Crystal	System	Theory	Remark	Harmonic vibrational frequency [cm^-1]
α-quartz SiO2(0001) with 9.7 geminal silanols per nm²	band of the Si-O stretch of OH bonded to Hf and Si (one mode per cell) at the reacting site after the step O-H* + HfCl4 → O-HfCl3* + HCl, 1.4 nm² cell	rev-vdW-DF2	such values missed their lab check in r2SCAN+rVV10; the product may have lower forms; less sure, as it couples to atoms that were held	794